Calculated properties

With MS2, we obtain for Cs2AgBiI4Br2 (space group I4/mmm) (remark: doubtful: it includes the strain energy of another functional's geometry) an E_mix (ref. Cs2AgBiBr6 and Cs2AgBiI6, both Fm-3m) of 5.478 meV per atom.
Calculations on Cs2AgBiI5Br (space group I4mm) with PET-MAD-S 1.6 (machine-learned potential) (remark: doubtful: the cell and its end members may not have kept one structure) yield an E_mix (ref. Cs2AgBiBr6 and Cs2AgBiI6, both Fm-3m) of 4.099 meV per atom.